Task: estimate the r2SCAN+rVV10 result for BiSbIBr in C2/m.
Answer: E_form -0.41 eV/atom

Q: What does r2SCAN+rVV10 give for CsPd₅TlTe₂ (cesium palladium thallium telluride) in P4/mmm?
A: The ρ is 9.00 g/cm^3, the energy above the convex hull of competing phases is 143 meV/atom, the cohesive energy per atom is 3.76 eV/atom and the density of states at the Fermi energy is 0.60 per eV per atom.

Q: What does r2SCAN meta-GGA give for La₂Re₂I (lanthanum rhenium iodide) in P6₃/mmc?
A: The intrinsic resistivity at 300 K is 85.0 micro-ohm cm.

Q: What does r2SCAN meta-GGA give for intermetallic ZrNiIr₂ in P4/mmm?
A: The mean atomic volume is 14.7 Å^3/atom.

Q: What does r2SCAN meta-GGA give for intermetallic Ni₃In₂Bi in P6/mmm?
A: The ρ is 9.64 g/cm^3, the energy above the convex hull of competing phases is 75 meV/atom, the cohesive energy per atom is 3.58 eV/atom and the density of states at the Fermi energy is 0.67 per eV per atom.

Task: estimate the r2SCAN meta-GGA result for Lu2Pd2Pb in P4/mbm.
Answer: E_form -0.86 eV/atom

Q: What does r2SCAN+rVV10 give for SiBr2Cl4 in P1 (no spin)?
A: The ρ is 2.59 g/cm^3 and the cohesive energy per atom is 2.90 eV/atom.

Q: What does PBEsol with the coupling to phonons give for LaCoSiH in P4/nmm?
A: The electronic specific heat coefficient γ is 7.35 mJ/(mol K²).